DFT results

Crystal  Space group  Method  Theoretical band gap [eV]
ordered PbZr0.5Ti0.5O3  P4mm  GW (G0W0@PBE)  3.56